Calculated properties

R-3c AlF3 (10-14) on Fd-3m Si (110); r²SCAN+rVV10 with HSE06 band edges; valence offset (film less substrate) -7.09 eV; conduction offset (film less substrate) 2.54 eV
Ru (0001) in contact with scheelite-structured SrMoO4 (001); r²SCAN+rVV10; spacing 1.86 Å
a-SiO2/mostly crystalline HfO2 interface with a 75/25 Nd/In mixed-oxide layer; r2SCAN (remark: a learned potential made the glass); threshold shift -0.506 V; added thickness 2.643 Å; energy per cation from its crystalline oxide -0.154 eV
CoTc on amorphous ZrO2; r²SCAN with HSE06 band edges (remark: a learned potential made the glass; doubtful); hole barrier 3.589 eV
Cmcm CaAg (111)/I4/mmm Ba2PbO4 (001) contact; r²SCAN+rVV10 with HSE06 band edges (remark: this method failed a lab check: a barrier's change between two metals on one substrate); electron barrier -0.15 eV; hole barrier 2.56 eV
bilayer YCl3; r²SCAN+rVV10 (remark: this method failed a lab check: normal stiffness); normal stiffness 33.4 GPa/nm
Ga in place of Ge or Si at the interface of C49-TiSi2(010) on Si0.5Ge0.5(001), 0.81×10¹⁴ per cm²; r2SCAN (remark: a nearly equal site gives another shift; an idealized interface; this method failed its lab check); segregation energy (from the interior of Si0.5Ge0.5) -0.66 eV; segregation energy (from the interior of C49-TiSi2) -0.36 eV
Nb (110) in contact with fluorite-structured BaF2 (110); r²SCAN+rVV10 with HSE06 band edges; electron barrier 2.34 eV
Im-3m Ta (110) on top of P2/c MgWO4 (010); r²SCAN+rVV10 (remark: this method failed a lab check: work of separation); work of separation 1.68 J/m²
ScPd on an AlGaN2 (0001) substrate; r2SCAN; interface energy 0.25 J/m²
interface of KNb0.25Sb0.75O3 with YInO3 on a (001) YInO3 substrate; a dielectric-dependent hybrid + spin-orbit coupling (remark: this method failed a lab check: barrier for electrons); electron barrier from the first layer into the second 2.380 eV
Pm-3m VRh3 (110)/Fd-3m Lu2Sn2O7 (110) contact; r²SCAN+rVV10 with HSE06 band edges (remark: this method failed a lab check: a barrier's change between two metals on one substrate); electron barrier 1.57 eV; hole barrier 2.88 eV
interface of β-Al0.5In0.25Ga1.25O3 with β-Al0.75In0.25GaO3 on a (001) β-Ga2O3 substrate; a dielectric-dependent hybrid + spin-orbit coupling; electron barrier from the first layer into the second 0.223 eV; calculated first layer's gap 5.159 eV; calculated second layer's gap 5.496 eV
R-3 Pd20Te7(11-20) on C2/c Ta2O5(110); r²SCAN+rVV10 with HSE06 band edges (remark: this method failed a lab check: a barrier's change between two metals on one substrate); electron barrier 1.86 eV; hole barrier 2.83 eV
Fm-3m Cu (110)/R-3m Bi2Se3 (0001) contact; r²SCAN+rVV10 with HSE06 band edges (remark: this method failed a lab check: a barrier's change between two metals on one substrate); hole barrier 1.26 eV
amorphous ZrO2–Tc3Ir interface; r²SCAN with HSE06 band edges (remark: a learned potential made the glass; doubtful); hole barrier 3.488 eV